When Al_{Hf} in hexagonal hafnium (space group P6_3/mmc) is calculated with PBEsol on r2SCAN geometries (remark: not checked against measurements), the solution energy of Al relative to bulk Al is -0.63 eV.

We ran r2SCAN on r2SCAN+rVV10 geometries on one NH3 molecule in B/P co-doped amorphous silica (3 B and 2 P per 14 Si, Si28B6P4O75 supercell) (lowest-energy solute site in one amorphous cell, centred 2.2 Å from the nearest atom of the solute-free host, minimum solute–host separation r(N–B) = 1.69 Å) (remark: not checked against measurements; the glass is a bond-switching model; a structure isn't fully relaxed) and found that its binding energy of the dissolved species in the host (free gas as zero, negative if bound) is -0.74 eV.

When one CO molecule in methylated silica glass (SiCOH) with three Si atoms for every two methyl groups (simulation cell Si27C18O45H54) (lowest-energy solute site in one amorphous cell, centred 2.51 Å from the nearest atom of the solute-free host, minimum solute–host separation r(O–H) = 2.55 Å) is calculated with PBE0-D3(BJ) on r2SCAN+rVV10 geometries (remark: not checked against measurements; the glass is a bond-switching model), the binding energy of the dissolved species in the host (free gas as zero, negative if bound) is -0.20 eV.

When an additional phosphorus atom in the amorphous W2N matrix (geometry-optimized from the largest cavities, site average) is calculated with RPBE on r2SCAN geometries (remark: not checked against measurements; a learned potential made the glass; the glass settled further at some sites), the solution energy relative to bulk P is -0.60 eV.

When one H2 molecule in amorphous Si4O5N2 (at one cell's lowest site, centred 2.83 Å from the nearest atom of the undisturbed glass, closest contact H to O 2.67 Å) is calculated with PBE0-D3(BJ) on r2SCAN+rVV10 geometries (remark: not checked against measurements; a learned potential made the glass), the binding energy of the dissolved species in the host (free gas as zero, negative if bound) is -0.14 eV.

We ran r2SCAN+rVV10 on one triplet O2 molecule in organosilica glass (SiCOH) with Si:CH3 = 3:1 (model composition Si30C10O55H30) (lowest-energy solute site in one amorphous cell, centred 2.65 Å from the nearest atom of the solute-free host, minimum solute–host separation r(O–H) = 2.66 Å) (remark: not checked against measurements; the glass is a bond-switching model; the search can miss sites where the gas takes an electron or reacts) and found that its binding energy of the dissolved species in the host (free gas as zero, negative if bound) is -0.25 eV and its ΔZPE of dissolution is 0.02 eV.

We ran r2SCAN+rVV10 on one triplet O2 molecule in amorphous phosphosilicate with a 1:8 phosphorus-to-silicon atom ratio (represented by Si32P4O74) (deepest energy well in a single cell, centered 2.73 Å from the closest atom of the undisturbed matrix, with a closest O–O contact of 2.78 Å) (remark: not checked against measurements; the glass is a bond-switching model; the search can miss sites where the gas takes an electron or reacts) and found that its binding energy of the dissolved species in the host (free gas as zero, negative if bound) is -0.28 eV and its ΔZPE of dissolution is 0.03 eV.

When O_{i} in cubic cobalt aluminide (space group Pm-3m) (lowest-energy site, O coordinated by 2 Co and 4 Al, relative to gas-phase O2) is calculated with RPBE on rescaled r2SCAN geometries (remark: not checked against measurements; run without spin, though r2SCAN would give the crystal moments), the E_sol (no ZPE) is 0.38 eV and the energy of solution corrected for zero-point vibrations using r2SCAN frequencies is 0.41 eV.